| Formula | Space group | Functional | Result |
|---|---|---|---|
| MgGaCl3 | No. 161 | r²SCAN+rVV10 | wavenumber of the lowest optical phonon at the Γ point 10 cm-1; maximum phonon frequency ω_max at Γ (with NAC) 343 cm-1; mean polar phonon frequency 10 cm-1 |
| Na3Cu3P2 | No. 166 | r²SCAN+rVV10 | wavenumber of the lowest optical phonon at the Γ point 100 cm-1; maximum phonon frequency ω_max at Γ (with NAC) 415 cm-1 |
| Hf(CN2)2 | C2/c | r²SCAN+rVV10 | wavenumber of the lowest optical phonon at the Γ point 99 cm-1; maximum phonon frequency ω_max at Γ (with NAC) 2300 cm-1 |
| NaIn2AlTe4 | No. 23 | r²SCAN+rVV10 | wavenumber of the lowest optical phonon at the Γ point 26 cm-1; maximum phonon frequency ω_max at Γ (with NAC) 321 cm-1; mean polar phonon frequency 31 cm-1 |
| Ba2ZnSb2 | No. 72 | r²SCAN+rVV10 | wavenumber of the lowest optical phonon at the Γ point 58 cm-1; maximum phonon frequency ω_max at Γ (with NAC) 171 cm-1; mean polar phonon frequency 99 cm-1 |
| Sr2Y5As4 | No. 164 | DFT (PBEsol) | wavenumber of the lowest optical phonon at the Γ point 17 cm-1; highest Γ-point phonon frequency without LO–TO splitting 213 cm-1; in-phase vibration frequency of Sr and its periodic replicas 47 cm-1 |
| Sc2Sn7 | No. 59 | r2SCAN meta-GGA | wavenumber of the lowest optical phonon at the Γ point 17 cm-1; highest Γ-point phonon frequency without LO–TO splitting 213 cm-1 |
| Hf2V3Os | R-3m | r2SCAN meta-GGA | wavenumber of the lowest optical phonon at the Γ point 132 cm-1; highest Γ-point phonon frequency without LO–TO splitting 357 cm-1 |
| PdGeO3 | No. 51 | r²SCAN+rVV10 | wavenumber of the lowest optical phonon at the Γ point 66 cm-1; maximum phonon frequency ω_max at Γ (with NAC) 863 cm-1 |
| rubidium arsenate | No. 62 | r²SCAN+rVV10 | wavenumber of the lowest optical phonon at the Γ point 42 cm-1; maximum phonon frequency ω_max at Γ (with NAC) 839 cm-1 |
| Tl2SeI2Br4 | No. 87 | r²SCAN+rVV10 | wavenumber of the lowest optical phonon at the Γ point 20 cm-1; maximum phonon frequency ω_max at Γ (with NAC) 228 cm-1; mean polar phonon frequency 36 cm-1 |
| Ti2O3(CNO)2 | No. 2 | r²SCAN+D4 | wavenumber of the lowest optical phonon at the Γ point 86 cm-1; maximum phonon frequency ω_max at Γ (with NAC) 2281 cm-1; total hyperbolic bandwidth 711 cm-1; lowest polar transverse optical phonon frequency ωTO 86 cm-1 |
| CsGaTe2 | No. 15 | r²SCAN+rVV10 | wavenumber of the lowest optical phonon at the Γ point 20 cm-1; maximum phonon frequency ω_max at Γ (with NAC) 234 cm-1 |
| RbIBrCl | No. 62 | r²SCAN+rVV10 | wavenumber of the lowest optical phonon at the Γ point 40 cm-1; maximum phonon frequency ω_max at Γ (with NAC) 243 cm-1 |
| KYHgTe3 | No. 63 | r²SCAN+rVV10 | wavenumber of the lowest optical phonon at the Γ point 31 cm-1; maximum phonon frequency ω_max at Γ (with NAC) 185 cm-1 |
| Cs2NbSCl5 | I4mm | r²SCAN+rVV10 | wavenumber of the lowest optical phonon at the Γ point 55 cm-1; maximum phonon frequency ω_max at Γ (with NAC) 507 cm-1; mean polar phonon frequency 98 cm-1 |
| LuTe2 | No. 71 | r²SCAN+rVV10 | wavenumber of the lowest optical phonon at the Γ point 60 cm-1; highest Γ-point phonon frequency without LO–TO splitting 180 cm-1 |
| Re3SnAs6 | No. 166 | r²SCAN+rVV10 | wavenumber of the lowest optical phonon at the Γ point 73 cm-1; maximum phonon frequency ω_max at Γ (with NAC) 281 cm-1 |
| lead selenide | No. 63 | r²SCAN+rVV10 | wavenumber of the lowest optical phonon at the Γ point 19 cm-1; maximum phonon frequency ω_max at Γ (with NAC) 170 cm-1; mean polar phonon frequency 20 cm-1 |
| CsBTeS | C2/m | r²SCAN+rVV10 | wavenumber of the lowest optical phonon at the Γ point 24 cm-1; maximum phonon frequency ω_max at Γ (with NAC) 890 cm-1 |
| cubic sodium magnesium fluoride | - | r²SCAN+rVV10 | wavenumber of the lowest optical phonon at the Γ point -40 cm-1; maximum phonon frequency ω_max at Γ (with NAC) 659 cm-1 |
| Tl3InCl4 | No. 166 | r²SCAN+rVV10 | wavenumber of the lowest optical phonon at the Γ point 32 cm-1; maximum phonon frequency ω_max at Γ (with NAC) 169 cm-1; mean polar phonon frequency 38 cm-1 |
| antimony trisulfide | No. 62 | r²SCAN+rVV10 | wavenumber of the lowest optical phonon at the Γ point 18 cm-1; maximum phonon frequency ω_max at Γ (with NAC) 350 cm-1; mean polar phonon frequency 55 cm-1 |
| Li2HgSBr2 | No. 36 | r²SCAN+rVV10 | wavenumber of the lowest optical phonon at the Γ point 31 cm-1; maximum phonon frequency ω_max at Γ (with NAC) 400 cm-1; mean polar phonon frequency 50 cm-1 |
| HgBrF | No. 59 | r²SCAN+D4 | wavenumber of the lowest optical phonon at the Γ point -29 cm-1; maximum phonon frequency ω_max at Γ (with NAC) 325 cm-1 |
| c-sodium thioantimonate | - | r²SCAN+rVV10 | wavenumber of the lowest optical phonon at the Γ point 63 cm-1; maximum phonon frequency ω_max at Γ (with NAC) 400 cm-1; mean polar phonon frequency 78 cm-1 |
| BiTeO3F | No. 4 | r²SCAN+rVV10 | wavenumber of the lowest optical phonon at the Γ point 62 cm-1; maximum phonon frequency ω_max at Γ (with NAC) 802 cm-1; lowest principal value of static εr 17.20 |
| calcium thiocyanate | No. 12 | r²SCAN+rVV10 | wavenumber of the lowest optical phonon at the Γ point 77 cm-1; maximum phonon frequency ω_max at Γ (with NAC) 2145 cm-1 |
| In(TeO3)F | P21/c | r²SCAN+rVV10 | wavenumber of the lowest optical phonon at the Γ point 49 cm-1; maximum phonon frequency ω_max at Γ (with NAC) 734 cm-1; lowest principal value of static εr 6.48 |
| LiSi5BO12 | P21 | r²SCAN+rVV10 | wavenumber of the lowest optical phonon at the Γ point 61 cm-1; maximum phonon frequency ω_max at Γ (with NAC) 1216 cm-1 |
| KLiPdSb2 | Cmcm | r²SCAN+rVV10 | wavenumber of the lowest optical phonon at the Γ point 40 cm-1; maximum phonon frequency ω_max at Γ (with NAC) 258 cm-1 |
| Ba4P2O | I4mm | r²SCAN+rVV10 | wavenumber of the lowest optical phonon at the Γ point 20 cm-1; maximum phonon frequency ω_max at Γ (with NAC) 323 cm-1; mean polar phonon frequency 24 cm-1 |